formula & space group & method & remark & result \\
\hline
La3Ti2O4N3 & Immm & r²SCAN & - & calculated lowest direct bandgap 1.37 eV \\
CoMnCrO4 & Imma & HSE & - & maximum absolute site-projected moment within Mn spheres 3.99 Bohr magnetons; maximum absolute site-projected moment within Cr spheres 2.45 Bohr magnetons \\
Mg4Ag5Zn & P4/mmm & r²SCAN & - & worst-axis resistivity scaling figure of merit ρ0 × λ 11.2 ×10⁻¹⁶ Ω m² \\
Sr2MgRh4As3 & P-4m2 & r²SCAN & - & perceptual lightness L* 78; a* coordinate in CIELAB color space -2; b* coordinate in CIELAB colour space 6; CIELAB chroma C* 7 \\
Mg6AuBi2 & P-62m & r²SCAN & - & elastic stiffness constant C11 81.1 GPa; elastic stiffness constant C12 34.5 GPa; elastic stiffness constant C13 33.3 GPa; elastic stiffness constant C33 73.8 GPa; elastic stiffness constant C44 17.3 GPa \\
Sc2SeO6 & P321 & r²SCAN shifted to the HSE06 gap & - & ordinary-ray index of refraction at a wavelength of 589 nm 2.02; nc(589 nm) 1.99 \\
TbNi3Ga2 & P6/mmm & r²SCAN & metallic, and in good metals electrons carry most of the heat & B/G 2.15; longitudinal wave speed cL 5.03 km s⁻¹; transverse acoustic velocity 2.69 km s⁻¹; average sound velocity 3.01 km s⁻¹; TD 366 K; glass limit of κ_lat 0.97 W/mK \\
Zr5Mn4Ga & Pmmm & r²SCAN & - & 4d-projected local density of states at the Fermi level per eV per zirconium atom 0.88; 3d-projected local density of states at the Fermi level per eV per manganese atom 0.38; 4s-projected local density of states at the Fermi level per eV per gallium atom 0.022; 4p-projected local density of states at the Fermi level per eV per gallium atom 0.27 \\
La4Te7 & P-42m & r²SCAN+rVV10 & - & ε1 at 633 nm 8.5; imaginary part of the relative permittivity at 633 nm 2.7 \\
Mo4Mn & I4/m & r²SCAN with spin–orbit coupling & - & magnetocrystalline anisotropy constant -0.94 MJ/m³; MAE -0.45 meV per magnetic atom \\
WCr4 & I4/m & r²SCAN & - & magnitude of the W spin magnetic moment with spin-orbit coupling 0.80 Bohr magnetons; magnitude of the Cr spin magnetic moment with spin-orbit coupling 2.15 Bohr magnetons \\
Y10In3Sn3 & P-62m & r²SCAN & - & 4d-projected local density of states at the Fermi level per eV per yttrium atom 0.52; 5s-projected local density of states at the Fermi level per eV per indium atom 0.005; 5p-projected local density of states at the Fermi level per eV per indium atom 0.23; 5s-projected local density of states at the Fermi level per eV per tin atom 0.004; 5p-projected local density of states at the Fermi level per eV per tin atom 0.092 \\
Rb2C2O4 & P21/c & r²SCAN & - & elastic stiffness constant C46 1.8 GPa \\
Sr2Rh3Sb & P63/mmc & r²SCAN & - & N(EF) with SOC 0.59 per eV per atom \\
K2BaPaTe4 & P2/m & r²SCAN+rVV10 & - & magnetic moment 0.00 Bohr magnetons per atom \\
MnFe2 & C2/m & r²SCAN & - & elastic stiffness constant C11 183 GPa; elastic stiffness constant C12 93.5 GPa; elastic stiffness constant C13 68.7 GPa; elastic stiffness constant C22 129 GPa; elastic stiffness constant C23 102 GPa; elastic stiffness constant C33 168 GPa \\
HgCdSeS & R3m & r²SCAN+rVV10 shifted to the HSE06 gap & - & calculated absorption onset relative to the band gap 0.02 eV; energy at which direct absorption first reaches 10 per micrometre 2.16 eV; direct optical absorption coefficient α at λ = 589 nm 9.6 per μm; maximum theoretical PV efficiency for a 0.5-micrometer-thick absorber (direct absorption only) 22.6 % \\
La5In2Si2 & Cmce & r²SCAN & - & dNN(Si–Si) 2.47 angstrom; La–Si nearest-neighbor distance 3.18 angstrom; La–In nearest-neighbor distance 3.29 angstrom \\
LaYAl2 & Fm-3m & r²SCAN & - & La–Al nearest-neighbor distance 3.21 angstrom; Y–Al nearest-neighbor distance 3.21 angstrom \\
CoRhSb6 & C2/m & r²SCAN & - & Co 3d orbital occupancy per atom 8.0; centre of gravity of the occupied Co 3d states with respect to the top of the valence band -2.13 eV; Rh 4d orbital occupancy per atom 8.4; centre of gravity of the occupied Rh 4d states with respect to the top of the valence band -3.31 eV; Sb 5s orbital occupancy per atom 1.7; centre of gravity of the occupied Sb 5s states with respect to the top of the valence band -9.73 eV \\
CaLaCu4 & Immm & r²SCAN & - & 3d-projected local density of states at the Fermi level per eV per calcium atom 0.46; 5d-projected local density of states at the Fermi level per eV per lanthanum atom 1.30; 4f-projected local density of states at the Fermi level per eV per lanthanum atom 0.12; 3d-projected local density of states at the Fermi level per eV per copper atom 0.071 \\
Y4ZrAs5 & I4/m & r²SCAN & - & 4d-projected local density of states at the Fermi level per eV per yttrium atom 0.25; 4d-projected local density of states at the Fermi level per eV per zirconium atom 0.64; 4s-projected local density of states at the Fermi level per eV per arsenic atom 0.002; 4p-projected local density of states at the Fermi level per eV per arsenic atom 0.081 \\
Ba3Sr3Ag2In & P-62m & r²SCAN & - & 5d-projected local density of states at the Fermi level per eV per barium atom 1.05; 4d-projected local density of states at the Fermi level per eV per strontium atom 0.84; 4d-projected local density of states at the Fermi level per eV per silver atom 0.026; 5s-projected local density of states at the Fermi level per eV per indium atom 0.012; 5p-projected local density of states at the Fermi level per eV per indium atom 0.74 \\
Fr2LiNbSe4 & Fddd & r²SCAN+rVV10 & - & Nb 4d orbital occupancy per atom 4.0; Se 4p orbital occupancy per atom 4.8; centre of gravity of the occupied Se 4p states with respect to the top of the valence band -1.38 eV \\